compound & symmetry & system & functional & remark & result \\
\hline
adsorbate-free Sb-terminated Si(001) surface with 2×1 periodicity & - & neutral Pb atom on Si's site, 2.36 nm² cell & RPBE//r2SCAN+rVV10 & r2SCAN+rVV10 missed its lab check & E$_{seg}$(9→2), negative = favourable -0.52 eV; segregation energy from layer 9 to layer 3 (between dimer rows), negative if favorable -0.37 eV; E$_{seg}$, 9th → 4th layer, between dimer rows (negative if favorable) -0.27 eV; energy of the atom in the fourth layer under a dimer row relative to the ninth layer 0.14 eV; segregation energy from layer 9 to layer 6, negative if favorable -0.02 eV \\
α-GaN & - & (H$_{\mathrm{i}}$–Sn$_{\mathrm{Ga}}$) defect complex, charge +1, spin 1/2, about Cs symmetry, nucleus: N with 3 Ga at 1.95 to 1.97 Å and 1 Sn at 2.08 Å, 2.08 Å from the atom with the most spin & HSE06 & this charge is never the stable one & isotropic ¹⁴N hfcc 35.8 MHz; dipolar hyperfine coupling T of ¹⁴N (A∥ = A$_{iso}$ + 2T) 6.42 MHz; ¹⁴N quadrupole coupling constant e²qQ/h 0.55 MHz; asymmetry of the EFG tensor 0.34; net spin within the atom's Voronoi cell 0.126 electrons; site-projected net spin of s character (PAW sphere) 0.013 electrons \\
adsorbate-free Ru(0001) & - & one impact of a neutral 25 eV H atom, incident along the normal, on a line that passes 0.77 Å from Ru at the top and 1.30 Å from Ru 2.0 Å below the top, slab at 0 K & r2SCAN molecular dynamics & not checked against measurements; one trajectory, not a mean; leaves out the loss to the electrons, which may be larger & number of target bonds broken and not re-formed 0.00 \\
trigonal Ta$_{2}$N & P$\bar{3}$1m, #162 & Ir$_{\mathrm{i}}$ migration & r²SCAN & - & q$_{Bader}$(Ir) at the transition state -1.45 e; magnetic moment of Ir at the transition state 0 Bohr magnetons; saddle-point relaxation volume 18.9 Å³; d$_{min}$(Ir-Ta) at the TS 2.26 Å; d$_{min}$(Ir-N) at the TS 2.77 Å \\
2H-MoTe$_{2}$ & P6$_{3}$/mmc, #194 & Pt$_{\mathrm{Mo}}$ defect & DD-RSH-CAM & a charge may not be stable & lowest value of q among the stable charge states -2 e \\
β-phase PbF$_{2}$(111) & - & reaction Pb* + 2 F* + 2 Si(CH3)3(OCH3)(g) → Pb vacancy + Pb(OCH3)2(g) + 2 SiF(CH3)3(g) at a top Pb atom (originally bonded to 7 F), 1.35 nm² cell & rev-vdW-DF2//r2SCAN+rVV10 & r2SCAN+rVV10 missed its lab check on which materials etch; may include a rearrangement of the surface; the vacancy's form may be peculiar to r2SCAN+rVV10 & overall ΔE per removed atom 3.24 eV \\
cubic Y$_{2}$O$_{3}$ & Ia$\bar{3}$, #206 & N$_{\mathrm{O}}$ defect, charge +4, C1 symmetry, local vibrational mode: the highest of 3 & RPBE at r2SCAN's lattice & its lab check passed, but had no case like this & vibrational frequency in the harmonic approximation 1042 cm-1 \\
gas-phase dissociative ionization e⁻ + SbCl3(SMe2) → SbCl3 + Me2S⁺ + 2 e⁻ & - & - & r2SCAN-D4//ωB97X-D3(BJ) & not checked against measurements & thermodynamic threshold (T = 0 K) 8.82 eV \\
amorphous Ga-Zn oxide (Ga:Zn = 5:1) & - & O atom (neighbours Ga at 1.84 Å (which has 4 O), Ga at 1.84 Å (4 O), Zn at 2.06 Å (4 O); 2.35 Å from the defect) at an O vacancy (charge +2; the missing O was bonded to 3 Ga and 1 Zn; nearest metals Zn at 2.3 Å, Ga at 2.4 Å, Ga at 2.5 Å, Ga at 2.6 Å and Ga at 3.2 Å) & HSE06 on r2SCAN geometries & such values missed their lab check; a learned potential made the glass; includes a lasting rearrangement of the glass & C_Q(¹⁷O) 5.53 MHz; asymmetry η$_{Q}$ of the quadrupole coupling tensor 0.17 \\
the reaction Me-amd* → CH3NC(CH3)NCH2* + H* on Cu(111) & - & Me-amd: N,N'-dimethylacetamidinate & r2SCAN+rVV10//rev-vdW-DF2 & not checked against measurements & Δ$_{r}$E for separately adsorbed species 0.46 eV \\
amorphous In-Ga-Zn oxide (In:Ga:Zn = 10:1:1) & - & O vacancy holding one H (charge 0; as H on metal; the missing O was bonded to 2 In and 1 Ga; nearest metals Ga at 2.1 Å, In at 2.4 Å, In at 2.8 Å, In at 3.2 Å and In at 3.5 Å) & HSE06 on r2SCAN geometries & not checked against measurements; a learned potential made the glass; it may ionize in a larger cell; this form is never the stable one in HSE06 & second-moment width √M$_{2}$ of the full In, Ga and H ESR hyperfine envelope 654.7 mT; RMS field spread σ$_{B}$ of the whole In, Ga and H EPR hyperfine pattern about its center of gravity (largest single-nucleus contribution excluded) 26.4 mT; spin PR (fraction of the ~180-atom supercell) 0.026 \\
HfZrO4 & Pc & Al on Zr's site next to Ta on Hf's site, an ordered alloy, in its lowest form at each charge & HSE06 & not checked against measurements & V$_{rel}$ (q = 0) -6.2 Å³; strain derivative of the formation energy in charge state 0 under tensile biaxial strain in the (001) plane 111 meV/%; formation energy change per unit tensile strain under [100] uniaxial stress, defect charge 0 -19 meV/% \\
amorphous oxide of Ga and Zn in the atomic ratio 1:5 & - & O atom (bonded to 1 Ga and 2 Zn; 1.69 Å from the defect) at interstitial H (charge -1; as a hydroxyl; nearest metals Zn at 2.3 Å, Zn at 2.4 Å, Zn at 2.6 Å, Ga at 2.6 Å and Zn at 2.6 Å) & HSE06 on r2SCAN geometries & such values missed their lab check; a learned potential made the glass; metals trap two of the electrons, and in HSE06 such forms are almost never as stable as charge +1; includes a lasting rearrangement of the glass & C_Q(¹⁷O) 4.03 MHz \\
ZrO$_{2}$:(Al,H) in the polar Pca2₁ phase, 6.25% cation-site Al and 3.12% anion-site H & - & stress-free, one quasi-random Zr30Al2O62H2 cell & r²SCAN & - & mean static k value at fixed strain 25.8; long-axis (a) static dielectric constant, strain-clamped 21.1; ε$_{b}$ at fixed strain (static) 27.7; static k value along the polar c axis at fixed strain 28.6 \\
a shorted capacitor of wurtzite Al0.67Sc0.33N (0001) between Ti-ended TiN(111) electrodes & - & 8 cation planes thick, ordered alloy with zigzag chains of the rarer cation, rock-salt TiN strained to fit the film, single domain, with Al in place of the metal of the electrode's first plane at its top interface, polarized toward the top interface & PBEsol on r2SCAN+rVV10 geometries & not checked against measurements; the electrode is strained by up to 5.6% & modification-induced shift of the top electron barrier height relative to the unmodified interface -0.18 eV \\
gas-phase ligand-exchange reaction SiH$_{2}$ClCH$_{3}$ + BH$_{3}$ → SiH$_{3}$Cl + BH$_{2}$CH$_{3}$ & - & - & ωB97M-V//ωB97X-D3(BJ) & - & Eckart tunnelling factor κ at 100 °C for the highest TS 1; Eckart tunnelling factor κ at 200 °C for the highest TS 1; Eckart tunnelling factor κ at 300 °C for the highest TS 1; Eckart tunnelling factor κ at 400 °C for the highest TS 1 \\
FeF$_{3}$(01$\bar{1}$2) (5-fold-coordinated site) & - & reaction FeCl* + F* + SiCl4(g) → FeCl2* + SiFCl3(g) at a top Fe atom (originally bonded to 5 F), 1.33 nm² cell & rev-vdW-DF2//r2SCAN+rVV10 & not checked against measurements; a state may be metastable & reaction energy of the ligand uptake step -0.29 eV \\
one Ca atom on free-standing nanoporous graphene with a F-terminated one-ring pore (6 C atoms removed, 6 rim atoms each bonded to one F) & - & where it lands & r2SCAN+rVV10 & this method missed its lab check & d$_{⊥}$ from the sheet mid-plane 0.96 Å \\
carbon-doped oxide (SiCOH) with one CH3 for every three Si (amorphous Si$_{30}$C$_{10}$O$_{55}$H$_{30}$ model) & - & reaction Si-O + H2S → Si-SH + H-O of one molecule with one Si-O bond, at one 1.6 Å bond picked as typical, with the attacked Si bonded to 4 O, and the leaving O to 2 Si at an angle of 145° to the bond & r2SCAN+rVV10 & the glass is a bond-switching model & zero-point contribution to the precursor-state energy (referenced to the gas-phase molecule and pristine glass) 0.06 eV; ΔE$_{ZPE}$ at the TS (vs. free gas + empty glass) 0.05 eV; ZPE correction to the reaction energy (from the gas-phase molecule and pristine glass) 0.15 eV \\
C on O's site with added H near the interface of amorphous SiO2 on amorphous InGaZnO4 (model 2) & - & 1.9 Å into the amorphous InGaZnO4 from interface 1 & HSE06 & one site in one model; its depth differs with its charge & spin-only total magnetic moment of the supercell, charge state +3 0.00 Bohr magnetons \\
c-BN & - & vanadium incorporated on the B sublattice, charge +1, spin 1/2, about D2d symmetry, nucleus: V with 4 N at 1.79 Å, part of the defect and with the most spin & DD-PBE0 on HSE06 geometries & - & net spin within the atom's Voronoi cell 0.937 electrons \\
bare Ge(100), with buckled dimers (p(2×2)) & - & Sn atom (in C6H18N3Sn; bonded to 3 N, and to Ge of the surface) of the adsorbed product of the step Sn(NMe2)4 → Sn(NMe2)3* + NMe2*, coverage 0.78 per nm² & PBEsol ΔSCF on r2SCAN+rVV10 geometries & not checked against measurements; the product may have lower forms; less sure, as electrons probably drifted into a level that the hole pulls down & Sn 3d5/2 binding energy shift with respect to the Sn atom bonded to 4 N in Sn(NMe2)4 vapour -0.12 eV \\
2H-MoSe2 (P63/mmc) with Cl on 1% of the Se sites (3.2×10²⁰ cm⁻³) & - & bulk layered crystal, periodic array of neutral dopants, at the undoped r2SCAN+rVV10 lattice, site symmetry 3m, no spin-orbit coupling & r2SCAN on r2SCAN+rVV10 geometries & not checked against measurements; another form is close in energy, and other methods may prefer it & penetration of the Fermi level into the rigid conduction band of the undoped host filled with as many electrons 0.083 eV; density of states at the Fermi energy for a rigid-band model of the pristine host with equal electron density 6.1e+21 per eV per cm³ \\
Si adatom on Re(0001) & - & - & transition-state theory on PBEsol with r2SCAN+rVV10's prefactor & the same calculation in r2SCAN+rVV10 missed its lab check on barriers & rate constant k$_{hop}$(25 °C) per path, easiest direction 6.9e+08 s⁻¹; rate constant k$_{hop}$(100 °C) per path, easiest direction 3.9e+09 s⁻¹; rate constant k$_{hop}$(250 °C) per path, easiest direction 2.9e+10 s⁻¹; rate constant k$_{hop}$(400 °C) per path, easiest direction 8.7e+10 s⁻¹ \\